First-principles data

GaZn<sub>3</sub>Li (space group P2<sub>1</sub>/m) | DFT-r2SCAN | energy width of the hyperbolic regime: 0.00 eV | chroma: 3 | lightness index L*: 88.2 | a* value: -1 | b*: -3 | lowest principal plasma energy: 6.01 eV
Ga<sub>2</sub>Pt<sub>3</sub>Na (space group P6/mmm), (20-21) face | DFT-r2SCAN | electron work function: 4.34 eV
Na<sub>2</sub>Sb<sub>4</sub>O<sub>11</sub> (space group R-3c) | DFT-r2SCAN | r2SCAN-BTE phonon thermal conductivity at room temperature, maximised over all directions: 5.00 W/(m K)
Cu6Zn2Ge (space group P-1) | r²SCAN with the coupling to phonons | electronic heat capacity coefficient γ<sub>el</sub> (r2SCAN functional): 7.09 mJ/(mol K²)
CdGeAsP (space group I2<sub>1</sub>2<sub>1</sub>2<sub>1</sub>), (110) face | DFT-r2SCAN | surface formation energy: 0.64 J m-2
HgMgSe<sub>2</sub> (space group Pmn2<sub>1</sub>) | HSEsol | clamped-ion dielectric permittivity ε(∞): 6.37 | lowest Γ-point optical vibrational wavenumber: 26 1/cm | highest Γ-point phonon frequency including LO–TO splitting: 316 1/cm
Ti<sub>4</sub>LiN<sub>5</sub> (space group C2/m) | DFT-r2SCAN | shear modulus G: 189 GPa | Young's modulus (Y): 454 GPa
ScIn2S4 (space group C2/m) | DFT-r2SCAN | mass density: 4.13 g/cm3 | formation energy ΔE<sub>cp</sub> relative to the most competing phases: 66 meV atom⁻¹ | E<sub>coh</sub>: 4.14 eV/atom